DFT results

PBEsol run on Re2RuPtSi2 (space group #31), ε_biax = +1.6% in the (010) plane, all other strains zero finished: mean distance to the closest neighbouring atom = 2.384 Å, shortest bond length from Re to its first coordination sphere = 2.437 Å, largest Re–ligand distance in the first coordination shell = 2.606 Å
PBEsol run on BaPb3 (space group #221), cell parameters taken from CaPb3 finished: mean distance to the closest neighbouring atom = 3.439 Å, avg. NN distance at the Ba site (12 neighbors) = 3.439 Å
PBE run on AlPb2NbO6 (space group #107), 100% unlike-species pairs, Amm2 ordering (remark: doubtful) finished: mean distance to the closest neighbouring atom = 2.112 Å
PBEsol run on KO3Br (space group #160), strained +3% in shear between [0001] and [11-20] finished: mean distance to the closest neighbouring atom = 1.912 Å, shortest bond length from K to its first coordination sphere = 2.829 Å, largest K–ligand distance in the first coordination shell = 3.080 Å
PBEsol run on Al2PAs (space group #31), ε_biax = +1.6% in the (001) plane, all other strains zero finished: mean distance to the closest neighbouring atom = 2.416 Å, shortest bond length from Al to its first coordination sphere = 2.397 Å, largest Al–ligand distance in the first coordination shell = 2.483 Å
PBE run on TaNbV2O10 (space group #6), strained +1.12% in shear between [010] and [100] finished: mean distance to the closest neighbouring atom = 1.776 Å, shortest bond length from V to its first coordination sphere = 1.596 Å, largest V–ligand distance in the first coordination shell = 1.756 Å
LDA run on Pt6Ge2Si (space group #189), uniaxial [1-100] strain of +2%, laterally clamped finished: mean distance to the closest neighbouring atom = 2.463 Å, shortest bond length from Ge to its first coordination sphere = 2.438 Å, largest Ge–ligand distance in the first coordination shell = 2.756 Å
r2SCAN run on Ta2Mo2Ge3Si5 (space group #38), cell parameters taken from V2Mo2Ge3Si5 finished: mean distance to the closest neighbouring atom = 2.609 Å, avg. NN distance at the Ta site (10 neighbors) = 2.628 Å